Computed values

CaHOF [Pmn21], (100) surface, 10.6 Å film; DFT (r2SCAN); theoretical E_gap 4.95 eV
Nb15In [Pm-3m], neutral In on the Nb site (InNb) (site 3 of 4), 32-site supercell, μ_Nb at the Nb-rich limit; r²SCAN+D3(BJ)-ATM; defect formation energy 0.41 eV
Ni2AgCuIn8 [P422], Co dopant on a Ni site (CoNi) (site 2 of 2), site fraction 1/4; DFT (r2SCAN); average DOS within approximately ±0.4 eV of the Fermi level 0.456 states/eV per atom
K2NiF4-type K2CoF4 [I4/mmm], (001) facet, 19.6 Å thick film; DFT (LDA); magnetization M 0.43 Bohr magnetons per atom